{"compound": "a-InGaZnO₄ at a low density of 5.53 g/cm³", "system": "O atom (of a hydroxyl; neighbours Ga at 1.87 Å (which has 4 O), In at 2.22 Å (6 O); H at 0.980 Å; 0.98 Å from the defect) at interstitial H (charge +1; as a hydroxyl; nearest metals Ga at 2.4 Å, In at 2.7 Å, Ga at 2.8 Å, Zn at 2.9 Å and Ga at 2.9 Å)", "method": "LAK on r²SCAN geometries", "remark": "such values missed their lab check; a learned potential made the glass", "quadrupole coupling C_Q of ¹⁷O [MHz]": -6.00, "field-gradient asymmetry η": 0.56}